At the r2SCAN+rVV10 level, La8P3OSe4 in R-3m shows an interband ε2 (3 eV) of 4.6 and an interband ε2 (5 eV) of 6.5.

At the r2SCAN level, BaLa2Pt9 in R-3m shows an interband ε2 (3 eV) of 15 and an interband ε2 (5 eV) of 7.9.